Calculated properties

- BeO [P42/mnm], Au substituting for Be, 1 in 32: MS0 computed width of the largest electronic gap close to EF 3.632 eV, computed energy gap between occupied and unoccupied states 0.648 eV [observed: undoped BeO (wurtzite, P63mc): band gap = 10.63 eV (77 K, direct)]
- Na2PdH6(111) slab [#225], slab thickness = 4.2 Å: r2SCAN+rVV10 E_vac − E_CBM 2.0 eV
- Zr6FeGa2 [#189], neutral iron-on-zirconium antisite defect (14-fold site), calculated in a cell of 27 atoms: r2SCAN+rVV10 electronic density of states near the Fermi level (within about 0.4 eV) 0.948 states/eV per atom, spin polarization around the Fermi energy -1.54 %, net spin magnetisation per cell 3.13 μB, maximum local spin moment 2.932 μB
- Rh6CoPt2, thin film exposing the (100) face, ca. 11 Å thick, in the ordered crystal's own setting, outermost Rh sites occupied by Cu: HSE06 computed VBM–CBM gap 0.0 eV
- NaAlSi [#129], neutral sodium vacancy, 24-atom supercell, elemental reference states: LDA (remark: doubtful: it includes the strain energy of another functional's geometry) formation energy 1.2 eV
- Cs2ZnSnTe4 [#121]: HSE06 computed minimum vertical band gap 2.164 eV, hole eff. mass (directional harmonic avg.) 0.565 m0
- Rb2ZrClBr5 [#107], selenium-for-chlorine substitution, 1 of 4 replaced: HSE06 (remark: doubtful: the cell's symmetry or starting geometry may have kept it from a lower structure) computed width of the largest electronic gap close to EF 2.499 eV, computed energy gap between occupied and unoccupied states 0.000 eV
- Zr2CoGe [#11]: PBEsol electronic density of states near the Fermi level (within about 0.2 eV) 0.948 states/eV per atom
- K2MgSnTe4(100) slab [#121], slab thickness = 4.3 Å: GW (G0W0@r2SCAN) computed VBM–CBM gap 4.3 eV
- In3AlP3As [#160], selenium-for-arsenic substitution (next to 4 In), 1 of 6 replaced: HSE06 computed width of the largest electronic gap close to EF 1.289 eV, computed energy gap between occupied and unoccupied states 0.000 eV
- Co2Ge, (100) film, about 7 Å thick: HSE06 computed VBM–CBM gap 0.0 eV
- BaFe2Se4(101) slab [#87], slab thickness = 12.9 Å: r2SCAN (remark: not the ground state; doubtful) E_vac − EF 5.0 eV